| compound | space group | system | method | remark | result |
|---|---|---|---|---|---|
| MgLaNi₂P₂ | P3̄m1 | - | PBEsol | - | density of electronic states g(E) within roughly 0.2 eV on either side of the Fermi level 0.479 states/eV per atom; G_Hill 62.49 GPa; Young's modulus (Voigt–Reuss–Hill average) 160.5 GPa; elastic stiffness coefficient c11 246.0 GPa; elastic stiffness coefficient c12 80.49 GPa; elastic stiffness coefficient c13 91.25 GPa |
| In7As2Sb5 | P1 | Se substituting for As (site 2 of 2), 1 in 4 | r2SCAN+SOC | doubtful: it includes the strain energy of another functional's geometry | energy of substitution -0.09 eV |
| D019 WIr₃ | - | substitutional Pt impurity at the W site (PtW), 1 in 6 | r2SCAN | - | energy of substitution 2.06 eV |
| SrPdGa₂ | R3̄m | - | r2SCAN | - | cell volume per atom 22.6 A^3/atom |
| Ba₄C₂N₄Br₂ICl | P1 | - | SCAN | - | calculated energy band gap 4.13 eV |
| Cs₂IrOCl₅ | Cmcm | substitutional F impurity at the O site (FO), 1 in 4 | r2SCAN+rVV10 | - | net magnetic moment of the simulation cell (spin only) 7 μ_B; highest spin magnetic moment among all atomic sites 0.847 μ_B |
| SnAt₂ | P6₃mc | 2D slab, 3 layers | HSE06 | - | ionization potential 5.62 eV |
| Sn₃GeSi₁₀ | Cm | neutral interstitial H (Hᵢ), 42-atom cell, from the pure elements | PBEsol | - | defect formation enthalpy ΔHf 0.51 eV |
| orthorhombic NiSi(001) slab | Pnma | 8.3 Å film | r2SCAN | - | ⟨dNN⟩ 2.260 Å; geometric slab thickness excluding atomic radii 7.036 Å; shortest interatomic distance 2.236 Å |
| RbSrSb(101) slab | P4/nmm | 9.3 Å film | HSE06 | - | calculated energy band gap 1.48 eV |
| HfZrSe₂Te₂ | P3̄m1 | neutral Hf-on-Zr antisite defect (HfZr), 48-atom cell, from the pure elements | rVV10 | - | defect formation enthalpy ΔHf 0.19 eV |
| Ge₈S₃Se₄Te | Cm | substitutional Sb impurity at the Se site (SbSe) (site 2 of 4), 1 in 12 | r2SCAN | - | calculated largest spacing between adjacent energy levels near the Fermi level 0.280 eV; calculated HOMO-LUMO energy gap ΔEHL 0.000 eV |
| CoCu₃Sn₆(001) slab | P2₁/c | 18.2 Å film | optPBE-vdW | - | density of electronic states g(E) within roughly 0.2 eV on either side of the Fermi level 0.478 states/eV per atom |
| TaPtSe₅ | Cmcm | 2D slab, 2 layers | LDA | - | density of electronic states g(E) within roughly 0.2 eV on either side of the Fermi level 0.247 states/eV per atom |
| MoRu₆ | - | slab cut parallel to the (001) plane, about 12 Å thick ({210} on the underlying cubic axes), with Ni for the outermost Ru | r2SCAN | - | vacuum work function 4.49 eV |
| ZrRhPdNi | Pmmm | substitutional Zn impurity at the Rh site (ZnRh), 1 in 8 | r2SCAN | doubtful | net magnetic moment of the simulation cell (spin only) 1.01 μ_B |
| AgNiO₂(100) slab | C2/m | 15.6 Å film | r2SCAN+rVV10 | doubtful: it includes the strain energy of another functional's geometry | surface energy σ 0.14 J/m2 |
| La₄Sc | - | slab cut parallel to the (110) plane, about 8 Å thick ({100} on the underlying cubic axes) | WC | - | density of electronic states g(E) within roughly 0.2 eV on either side of the Fermi level 1.761 states/eV per atom |
| CaSc2Pt3 | P4/mmm | - | PET-MAD-S 1.6 (machine-learned potential) | - | elastic stiffness coefficient c44 42.04 GPa; Poisson's ratio (Voigt–Reuss–Hill average) 0.303; polycrystalline longitudinal sound velocity 3.723 km s⁻¹; aggregate shear-wave velocity VS 1.980 km s⁻¹; Debye temperature derived from elastic moduli 247.3 K |
| BeZn2S3 | Imm2 | Al substituting for Be, 1 in 5 | HSE06 | - | calculated largest spacing between adjacent energy levels near the Fermi level 3.874 eV; calculated HOMO-LUMO energy gap ΔEHL 0.000 eV |
| Ti5Ni3 | Im-3m | - | MACE-MPA-0 (machine-learned potential) | - | bulk modulus B 134 GPa |
| InRuGa | Cmcm | - | PBEsol | - | cell volume per atom 16.2 A^3/atom |
| hexagonal HgO | - | substitutional As impurity at the O site (AsO), 1 in 12 | r2SCAN+D3(BJ) | - | net magnetic moment of the simulation cell (spin only) 1 μ_B; highest spin magnetic moment among all atomic sites 0.332 μ_B |
| VCo₂Si₃(112̄0) slab | R3m | 3.7 Å film | PBEsol | - | vacuum work function 4.70 eV |